DFT results

With r2SCAN+rVV10, we obtain for Ba3CeTe7 [Imm2] a ΔEf of -1.53 eV/atom.
With r2SCAN+D4, we obtain for Lu(OH)3 [P1] a ΔEf of -2.06 eV/atom.
With PBE, we obtain for Ho4B2O9 [C2] a ΔEf of -3.25 eV/atom.
With r2SCAN+rVV10, we obtain for Ba6(S3)(SH)2SF6 [P1] a ΔEf of -2.67 eV/atom.